Calculations on ordered Al0.4Ga0.6P0.4As0.6 [Cm, #8] with PBEsol yield a computed band gap of 1.23 eV.
With r2SCAN, we obtain for PdNiAu2Sn4 [P2/m, #10] a density of states within about 0.4 eV of the Fermi level of 0.388 states/eV per atom.
With LDA, we obtain for a substitutional S impurity at the N site (site 1 of 2) in Sc4GaN3 [P63/mmc, #194] (dopant: S, 16.7%) a density of states within about 0.4 eV of the Fermi level of 0.331 states/eV per atom.
Calculations on a neutral Ta vacancy defect (next to 3 Mo, 4 Si and 8 Ta) in Ta3MoSi2 [Fmm2, #42] (supercell size: 36 atoms) with HSE06 yield a density of states within about 0.4 eV of the Fermi level of 0.490 states/eV per atom.
With PBEsol, we obtain for a (010)-oriented surface of ordered Cd0.5Hg0.5S0.25Te0.75 [Cm, #8] (t_film = 9.0 Å) an electron affinity of 4.30 eV.
With r2SCAN+D3(BJ), we obtain for neutral interstitial O in PtTiNb2S8 [P3m1, #156] (supercell size: 36 atoms) a density of states within about 0.4 eV of the Fermi level of 0.355 states/eV per atom.
Calculations on a (10-10)-oriented surface of CuPd6AuSn4 [P-3m1, #164] (t_film = 7.8 Å) with HSE06 (remark: doubtful: it includes the strain energy of another functional's geometry) yield a surface energy of 1.13 J/m2.
Calculations on W4C3Si [P63/mmc, #194] with r2SCAN+SOC yield a density of states within about 0.4 eV of the Fermi level of 0.544 states/eV per atom.
Calculations on a (001)-oriented surface of Ti2As [I4/mmm, #139] (t_film = 14.1 Å) with PBEsol yield a work function of 3.25 eV.
Calculations on a (110)-oriented surface of Fe3Pd5 [P4/mmm, #123] (t_film = 9.6 Å) with EAM (force field) yield a surface energy of 1.70 J/m2.
With PBEsol, we obtain for CaMgGa2Al [I-4m2, #119] an elastic constant C33 of 132.5 GPa, an elastic constant C44 of 45.99 GPa, a Poisson's ratio (Hill average) of 0.202, a longitudinal speed of sound in a polycrystal of 5.508 km/s, a transverse speed of sound in a polycrystal of 3.366 km/s and an elastic Debye temperature of 403.9 K.
Calculations on a substitutional S impurity at the Se site in In3Se [R-3m, #166] (1-in-7 replacement) with PBEsol yield a density of states within about 0.4 eV of the Fermi level of 0.395 states/eV per atom.
With HSE06, we obtain for SrBi2S4 [Cmcm, #63] a computed widest gap near the Fermi level of 1.583 eV and a computed gap between filled and empty levels of 1.583 eV.
With HSE06, we obtain for CoAgCu2 [R3m, #160] a net magnetic moment of 0.49 μB/atom.
Calculations on a substitutional S impurity at the Bi site in MgAgBi [P4/nmm, #129] (1-in-8 replacement) with HSE06 yield a density of states within about 0.4 eV of the Fermi level of 0.183 states/eV per atom.
Calculations on neutral Hf on the Ge site (site 1 of 2) in HfSnGe2O8 [Imm2, #44] (supercell size: 36 atoms) with TPSS yield a computed widest gap near the Fermi level of 2.307 eV and a computed gap between filled and empty levels of 2.307 eV.